DFT results

| Formula | Symmetry | System | Functional | Remark | Result |
|---|---|---|---|---|---|
| CoVO4 (110) surface | Cmcm, orthorhombic | 13.5 Å film | MS-PBEl | - | largest spin moment on one atom 0.845 μB |
| MoGaO3 (110) surface | C2/c, monoclinic | 13.4 Å film | DFT-PBEsol | not the ground state | surface energy 0.48 J/m2 |
| PdAgS4 | P2/c | (010) surface, 7.7 Å film | HISS | - | work function 5.81 eV |
| YFe2BSi | I4mm, tetragonal | - | BEEF-vdW | - | density of states within about 0.4 eV of the Fermi level 0.737 states/eV per atom; spin polarisation near the Fermi level -29.56 %; largest spin moment on one atom 1.716 μB |